First-principles data

One impact of a neutral 50 eV Ar atom on Si(111), with one H on each top Si atom, after 5.2 exchanges per nm² of H for Cl (incident along the normal, aimed at a point 0.1 Å from the highest Si atom, on a line that passes 0.10 Å from H 1.5 Å above the top and 0.10 Å from Si at the top, slab at 0 K, at the moment of the greatest force on the projectile) was studied in r2SCAN molecular dynamics (remark: one trajectory, not a mean), where its total force on the impinging particle equals 28.1 eV/Å, its nearest-neighbour projectile–H separation dNN equals 1.12 Å, its depth of the projectile relative to the highest host atom (positive below, negative above) equals -1.98 Å and its projectile KE equals 32.85 eV.